Calculated properties

With DFT-PBEsol, we obtain for titanium niobium nitride (Ti2Nb3N5) in P-6m2 a net spin moment of 0.06 μB/atom.

Calculations on iron cobalt germanide (Fe3Co4Ge2) in P-3m1 with hybrid DFT (HSE06) yield a net spin moment of 1.78 μB/atom.